crystal	system	functional	remark	mean Born effective charge of Pb along a [e]	mean Born effective charge of Pb along b [e]	mean Born effective charge of Pb along c [e]	mean Born effective charge of Ti along a [e]	mean Born effective charge of Ti along b [e]	mean Born effective charge of Ti along c [e]
perovskite PbTiO3 with 1 Zr for Ti in 8 formula units	stress-free, space group P4mm, pseudocubic axes a ≤ b ≤ c	PBEsol on r2SCAN+rVV10 geometries	not checked against measurements; functionals give different forms of the perovskite cell	3.75	3.75	3.36	5.99	5.99	5.18